[DFT (PBE)] bcc titanium, at 10 GPa: near-Fermi-level density of states (DOS, window half-width ≈ 0.2 eV) = 2.042 states/eV per atom, ⟨vF⟩ = 3.234 10⁵ m/s
[DFT (PBE)] As1 S1 Sb1 Te2, free-standing 2D crystal, isotropic in-plane strain of +1%: electron affinity (EA) = 4.32 eV
[PW91] Au7 Zn1 (P2/m, No. 10), under uniaxial strain of +1.5% in the [010] direction: near-Fermi-level density of states (DOS, window half-width ≈ 0.2 eV) = 0.294 states/eV per atom
[DFT (PBE)] Ag1 Ga1 Os2 Zn4 (R-3m, No. 166), lattice fixed to that of Os2MgZn4Ga: near-Fermi-level density of states (DOS, window half-width ≈ 0.2 eV) = 0.370 states/eV per atom
[PET-OMat-S (machine-learned potential)] H3 K1 Mn1 (Pm-3m, No. 221): cell volume per atom = 12.0 Å³ per atom
[PET-OMat-S (machine-learned potential)] Ge1 Mn4 S8 (F-43m, No. 216): lowest Γ-point phonon frequency excluding acoustic modes (imaginary reported as negative) = 137.4 1/cm
[BLYP] I1 Mg1 S2 Sc1 (I-4m2, No. 119), biaxial ε∥ = -0.75%, (001) plane: cell volume per atom = 28.2 Å³ per atom
[DFT (PBE)] Li2 O6 Sb1 Ta1 (R-3, No. 148): ρ = 6.343 g/cc, mean nearest-neighbour distance = 1.982 Å, unit-cell parameter a = 5.214 Å, c-axis length = 13.77 Å, mean distance d_avg of the 6 nearest atoms from the Sb site = 2.003 Å
[DFT (PBEsol)] GeSb2Se2Te2, sheet, -1.5% biaxial strain in its plane: mean nearest-neighbour distance = 2.832 Å, distance between the outermost atomic planes = 10.77 Å, d_min(Te–first shell) = 2.942 Å, maximum distance from Te to its first-shell neighbors = 3.120 Å
[DFT (PBEsol)] GaAl5As6 (P3m1): cell volume per atom = 22.9 Å³ per atom
[DFT (PBEsol)] Al1 Fe6 Sb1 Zr4 (P-3m1, No. 164), spin-paired calculation: cell volume per atom = 14.6 Å³ per atom
[r2SCAN meta-GGA] TaNbCN (Pmm2): polycrystalline shear wave velocity = 4.137 km/s, Debye temperature ΘD from the average sound velocity = 611.9 K
[DFT (PBE)] ordered PbS0.5Se0.5 (R-3m, No. 166), at 3 GPa: lowest Γ-point phonon frequency excluding acoustic modes (imaginary reported as negative) = 59.91 1/cm
[r2SCAN meta-GGA] Li2SrSnS4 (I-42m), +2.4% uniaxial strain along [100] (remark: without LO-TO splitting): highest phonon wavenumber at q = 0 (without LO–TO splitting) = 366 1/cm
[r²SCAN+rVV10] Ir1 O6 Pb2 Sr1 (Fm-3m, No. 225), at 12 GPa: near-Fermi-level density of states (DOS, window half-width ≈ 0.2 eV) = 0.534 states/eV per atom
[r2SCAN meta-GGA] kesterite Cu2ZnGeTe4, biaxial ε∥ = +0.8%, (001) plane: E_strained − E_unstrained = 0.733 meV/atom, average in-plane stress (tensile positive) = 0.541 GPa